First-principles data

GeSSe [P3m1, #156] was studied in PBE+D3(BJ), where its lowest zone-centre optic mode frequency (negative when imaginary) equals 144.0 1/cm.

Within r2SCAN, a 2D form of NbWTe4 (in-plane strain: +2%, biaxial) is found to have a lowest zone-centre optic mode frequency (negative when imaginary) of 70.97 1/cm.

Within PET-OMat-S (machine-learned potential), Ca2Cd2AlAs [P-6] is found to have a lowest zone-centre optic mode frequency (negative when imaginary) of 63.68 1/cm.

AlBNP [P-6m2, #187] was studied in PBE+D3(BJ), where its lowest zone-centre optic mode frequency (negative when imaginary) equals 52.37 1/cm.

Within r2SCAN, In<sub>2</sub>AlSb<sub>2</sub>As [P3m1, #156] is found to have a lowest zone-centre optic mode frequency (negative when imaginary) of 34.50 1/cm.

In the lab, KTa0.5Nb0.5O3 (alloy) shows a refractive index of 2.275 (film, at 488 nm). K2TaNbO6 [Fm-3m] was studied in PBE, where its lowest zone-centre optic mode frequency (negative when imaginary) equals -158.2 1/cm, its mean electronic dielectric constant ε<sub>∞</sub> equals 5.981, its zero-frequency electronic refractive index (directional average) equals 2.446 and its birefringence Δn (n<sub>e</sub> − n<sub>o</sub>) equals 0.000.

Within PBE, Cd<sub>2</sub>BeS<sub>2</sub>Se [P3m1, #156] is found to have a lowest zone-centre optic mode frequency (negative when imaginary) of 32.44 1/cm.

calcite-type NaNO<sub>3</sub> (at 8 GPa) was studied in PBEsol, where its lowest zone-centre optic mode frequency (negative when imaginary) equals -26.66 1/cm.

Within PET-OMAD-S (machine-learned potential), W<sub>2</sub>O<sub>3</sub>Te<sub>3</sub> [Cmmm, #65] is found to have a lowest zone-centre optic mode frequency (negative when imaginary) of -38.40 1/cm.

Within MACE-MPA-0+D3(BJ) (machine-learned potential), HfGeO<sub>4</sub> [Cmmm, #65] (+3.6% shear strain between [001] and [100]) is found to have a lowest zone-centre optic mode frequency (negative when imaginary) of 120.7 1/cm.

LuSc<sub>2</sub>N<sub>3</sub> [Immm, #71] was studied in PBE, where its lowest zone-centre optic mode frequency (negative when imaginary) equals 162.0 1/cm.

A free-standing 2D crystal of BiSbSeTe<sub>2</sub> (+1% biaxial strain in its plane) was studied in PET-MAD-S 1.6 (machine-learned potential), where its lowest zone-centre optic mode frequency (negative when imaginary) equals 36.44 1/cm.